Simulation summary

| Formula | Case | Method | Height between the outermost atoms [Å] | Mean outward shift of the defect site's first shell of neighbours [Å] | Largest shift of a host atom [Å] |
|---|---|---|---|---|---|
| tantalum disulfide | neutral sulfur monovacancy in a sheet, 36 atoms per supercell | PBEsol | 3.184 | 0.265 | 0.627 |